Compound	Symmetry	System	Theory	Remark	Result
TiB2	P6/mmm	Au on Ti's site, rich limits set by the pure elements or spontaneous vacancies, ignoring other compounds	PBEsol on r2SCAN geometries	not checked against measurements; may not be converged with the cell's size	Au impurity formation energy in the Ti-rich limit, referenced to bulk Au 7.50 eV; Au impurity formation energy in the B-rich limit, referenced to bulk Au 4.11 eV
amorphous InZnO_x (In/Zn = 1/5)	-	O atom (of those within 4 Å) whose 1s level changes most at interstitial H (charge -1)	HSE06 ΔSCF on r2SCAN geometries	not checked against measurements; a learned potential made the glass; some sites aren't minima in HSE06; some sites include a lasting rearrangement of the glass; most sites probably have a lower form	dispersion (1 s.d.) of oxygen 1s core-level shifts among 24 sites 0.39 eV
ordered In<sub>0.75</sub>Al<sub>0.25</sub>As	P-43m	K interstitial defect, ordered phase of the alloy, optimal growth conditions for incorporation, K chemical potential -0.99 eV relative to its elemental reference	r2SCAN+rVV10 with HSE06 band edges + a hydrogenic model with r2SCAN's band mass	a lower state may be missing; not checked against measurements	defect formation energy at the valence band maximum (q = 0) 2.41 eV
amorphous InGaZnO_x (In/Ga/Zn molar ratio 5/1/6)	-	Zn atom (neighbours O at 1.92, 2.00 and 2.01 Å; H at 1.56 Å; nearest metal In at 2.89 Å; 1.56 Å from the defect) at interstitial H (charge -1; as H on metal; nearest metals Zn at 1.6 Å, In at 2.0 Å, Zn at 2.4 Å, Zn at 2.6 Å and Zn at 3.2 Å)	HSE06 on r2SCAN geometries	such values missed their lab check; a learned potential made the glass; usually not the lowest form at this charge; includes a lasting rearrangement of the glass	⁶⁷Zn NMR quadrupolar coupling parameter C_Q -24.5 MHz; EFG asymmetry parameter η 0.47
interstitially incorporated Ir in amorphous GeO<sub>2</sub>	-	q = +2, midgap Fermi level, mean over the most stable site in each supercell	r2SCAN+rVV10 on r2SCAN geometries	not checked against measurements; a learned potential made the glass	solution energy with respect to elemental bulk Ir 3.66 eV; E<sub>sol</sub> (ref. free Ir atom) -3.92 eV
ZnO (wurtzite), Sc content 8.33% of cation sites, compensating cation vacancies 4.17% of cation sites	-	cell and ions relaxed to zero stress, one Zn<sub>42</sub>Sc<sub>4</sub>O<sub>48</sub> SQS cell, single ferroelectric domain	GGA-PBEsol	the same calculation in r2SCAN+rVV10 missed its lab check	piezoelectric charge constant d31 -17.4 pm/V; piezoelectric charge constant d15 -11.0 pm/V
bare Cu(100)	-	ordered monolayer of the amine C10H6F17N (R-NH2 → RNH2*, R = 1H,1H,2H,2H-perfluorodecyl), 2.25 molecules per nm², 1 per cell	rev-vdW-DF2	not checked against measurements	monolayer formation energy per molecule from the uncoated substrate and the vapor (negative values favorable) -1.49 eV; ΔE<sub>rxn</sub> per unit area (vs uncoated surface + gas, negative if exothermic) -3.3 eV/nm²; Φ<sub>bare</sub> 4.81 eV
initially bare W(110), then modified (added H: 14.2 per nm²)	-	recoil ejection of WH from the surface, kick along the outward normal to the group WH as a whole with ligands that it shared with its neighbours, which has 10 W-W, 2 W-H and 2 H-W bonds to the surface and whose W lies 1.10 Å below the highest atom, 0.85 nm² cell at 0 K	r²SCAN	this method missed its lab check on differences between elements' cohesive energies	unrelaxed removal energy of neutral WH (all atoms fixed) 10.48 eV
cubic yttrium oxide	-	Al atom occupying an Y lattice site, charge -1, spin 1/2, on the Y site with 6 O at a mean 2.28 Å, about C1 symmetry, nucleus: Al with 4 O at 1.85 to 1.89 Å, part of the defect, 3.64 Å from the atom with the most spin	r2SCAN on HSE06 geometries	the isotropic part lacks core polarization	isotropic component of the aluminum-27 hyperfine interaction 19.9 MHz; ²⁷Al anisotropic hyperfine constant b (A∥ = a + 2b) 0.54 MHz
InGaZnO4	P2/m	W on In's site next to a vacancy of Ga, Ga and Zn ordered in rows, charge -1, spin 1/2, on the In site with 6 O at a mean 2.19 Å, about C1 symmetry, nucleus: In with 6 O at 2.13 to 2.31 Å, 3.34 Å from the atom with the most spin	r2SCAN on HSE06 geometries	sensitive to the k-mesh	quadrupolar coupling constant C<sub>Q</sub> of ¹¹⁵In 237 MHz; Voronoi atomic spin population ρ 0.018 electrons
reaction Al(dmap)(CH3)2* → Al(CH3)2* + dmap* on Ni(111)	-	dmap: 1-dimethylamino-2-propoxide	r2SCAN+rVV10//rev-vdW-DF2	the same calculation in rev-vdW-DF2 missed its lab check; only an estimate, as no saddle converged; further bonds break past the saddle	TS energy vs. gas-phase reactant -0.46 eV
reaction of adsorbed H<sub>2</sub>O with adsorbed oxygen to form 2 adsorbed OH on Rh(111) carrying 11.9 preadsorbed O atoms per nm²	-	surface cell area 1.01 nm²	harmonic transition-state theory on optB88-vdW//rev-vdW-DF2	the same calculation in rev-vdW-DF2 missed its lab check on clean surfaces' barriers; the layer rearranges into a higher form than its reference, and a lower one may exist	log10 of the forward rate constant in s⁻¹ at 200 °C, per site at unit coverages 4.7; log10 of the forward rate constant in s⁻¹ at 300 °C, per site at unit coverages 6.1; log10 of the forward rate constant in s⁻¹ at 400 °C, per site at unit coverages 7.1; 300 °C reverse rate constant per site at unit coverages, log10(k/s⁻¹) 13.1